First-principles data

With DFT (r2SCAN), we obtain for Ca2InOsO6 (P21/c) a one-dimensional rms displacement of Ca atoms at 298 K of 0.083 Å, a one-dimensional rms displacement of In atoms at 298 K of 0.062 Å, a one-dimensional rms displacement of Os atoms at 298 K of 0.053 Å and a one-dimensional rms displacement of O atoms at 298 K of 0.084 Å.